formula & space group & theory & remark & result \\
\hline
CoPt5Cu6 & P-62m & DFT (PBEsol) & - & enthalpy of mixing ΔH_mix from the P63/mmc end members CoCu and PtCu 16.40 meV per atom; ν (Hill average) 0.345; longitudinal sound velocity v_l (polycrystalline) 4.624 km s⁻¹; transverse acoustic velocity v_T in polycrystalline form 2.251 km s⁻¹; Θ_D (elastic) 319.6 K \\
CoPt2Cu3 & Cmcm & DFT-LDA & doubtful: it includes the strain energy of another functional's geometry & enthalpy of mixing ΔH_mix from the P63/mmc end members CoCu and PtCu 20.83 meV per atom \\